First-principles data

SnCdS2 [P3m1] (on the lattice of SnHgS2) was studied in mTASK, where its density of electronic states g(E) within roughly 0.2 eV on either side of the Fermi level equals 0.240 states/eV per atom.

Within HSEsol, Ga2B2As3Sb [R3m] is found to have a calculated Eg of 0.77 eV.

Within PBEsol, monoclinic LaSO3Cl [P2_1/m] is found to have a Voigt–Reuss–Hill shear modulus of 13.77 GPa, a VRH-averaged elastic modulus E of 37.39 GPa, a highest Γ-point phonon frequency of the simulation cell of 991.1 cm⁻¹, a Hill-averaged Poisson ratio of 0.358, a speed of sound (longitudinal, polycrystalline) of 4.432 km/s and an isotropic aggregate VS of 2.086 km/s.

Within r2SCAN, monoclinic Ti2Ag3 [C2/m] (remark: doubtful: two programs disagree under PBEsol) is found to have a unit-cell edge length b of 4.061 angstrom and a unit-cell parameter c of 6.434 angstrom.